Task: estimate the r²SCAN result for Li-doped wurtzite ZnO with 4.17% cation substitution and compensating O vacancies on 2.08% of O sites (single-domain, fully relaxed Zn46Li2O47 supercell, one special quasi-random structure) (remark: the same calculation in r2SCAN+rVV10 missed its lab check).
Answer: piezoelectric constant d33 12.4 pm/V, piezoelectric constant d31 -6.1 pm/V, piezoelectric constant d15 -13.4 pm/V and piezoelectric constant d33,f of a clamped film (along c) 6.12 pm/V

Task: estimate the HSE result for a nearest-neighbor Sn_In–Mg_In pair in bixbyite indium(III) oxide (charge +1, spin 1/2, on the In site with 6 O at a mean 2.18 Å and the In site with 6 O at a mean 2.19 Å, about C1 symmetry, nucleus: In with 6 O at 2.11 to 2.29 Å, 2.29 Å from the atom with the most spin) (remark: the isotropic part lacks core polarization).
Answer: principal ¹¹⁵In hyperfine value (smallest in size) -56.6 MHz, principal ¹¹⁵In hyperfine value (middle in size) -58.2 MHz and principal ¹¹⁵In hyperfine value (largest in size) -64.4 MHz

Task: estimate the harmonic transition-state theory on optB88-vdW//rev-vdW-DF2 result for Cl loss from adsorbed AlCl3 to give AlCl2* and Cl* on the Al/Ir termination of IrAl(110) after preadsorption of 9.8 F atoms nm⁻² (periodic surface cell of 1.02 square nanometres) (remark: the same calculation in rev-vdW-DF2 missed its lab check on clean surfaces' barriers; the layer has a lower arrangement that the search missed; the surface itself rearranges; counts from the reactant's rearranged layer; the search may have missed a lower arrangement of the layer; may include a further rebuilding of the surface; any barrier to entering the layer is left out; may be too fast, as any rise to the separated fragments isn't counted).
Answer: log10 of the reaction probability per collision from the gas (300 °C, if the layer doesn't block it) 0.0

Task: estimate the rev-vdW-DF2 result for RuCp2 adsorbed on bare Ti(0001) (coverage 0.84 per nm², intact) (remark: the same calculation in r2SCAN+rVV10 missed its lab check; the program warned about an electronic state; partly dissociated, with a bond stretched by over 18%).
Answer: adsorption energy (negative if bound) -6.82 eV